{"formula": "tungsten ditelluride (WTe2)", "sg": "R3m", "xc": "optB88-vdW", "calculated min. direct gap [eV]": 0.950}
{"formula": "MnGeSeTe", "sg": "R3m", "xc": "GGA-PBE", "remark": "not the ground state", "average volume per atom [Å³/atom]": 24.1}